Simulation summary

1. gas-phase dissociative ionization e⁻ + SiCl3(OSiMe3) → SiCl3⁺ + OSiMe3 + 2 e⁻: PBE0-D3(BJ)//ωB97X-D3(BJ) (remark: not checked against measurements) thermochemical onset at 0 K 13.57 eV
2. the gas-phase dissociative ionization e⁻ + WO2Cl2 → WOCl2 + O⁺ + 2 e⁻: PBE0-D3(BJ)//ωB97X-D3(BJ) (remark: not checked against measurements; a ground state's spin is unsure) thermochemical onset at 0 K 20.73 eV
3. Br atom elimination from PHBr2 upon gas-phase electron capture to leave the PHBr⁻ anion: B2GP-PLYP-D3(BJ)//ωB97X-D3(BJ) (remark: not checked against measurements) thermochemical onset at 0 K 1.13 eV
4. dissociative electron attachment to gas-phase Sc(SH) giving SH⁻ and Sc: B2GP-PLYP-D3(BJ)//ωB97X-D3(BJ) (remark: not checked against measurements; a ground state's spin is unsure) thermochemical onset at 0 K 0.99 eV
5. electron-induced dipolar dissociation of gaseous InCl3 into Cl⁻ and InCl2⁺: r2SCAN-D4//ωB97X-D3(BJ) (remark: not checked against measurements) thermochemical onset at 0 K 8.27 eV
6. the gas-phase dissociative electron attachment e⁻ + PtHMe3 → PtMe3⁻ + H: PBE0-D3(BJ)//ωB97X-D3(BJ) (remark: not checked against measurements) thermochemical onset at 0 K 0.39 eV
7. e + NbO(NH2)2 → O + Nb(NH2)2+ + 2e (dissociative ionization, gas phase): B2GP-PLYP-D3(BJ)//ωB97X-D3(BJ) (remark: not checked against measurements) thermochemical onset at 0 K 14.30 eV
8. ion-pair dissociation of gaseous OF into O⁺ and F⁻ by electron impact: B2GP-PLYP-D3(BJ)//ωB97X-D3(BJ) (remark: not checked against measurements) thermochemical onset at 0 K 12.32 eV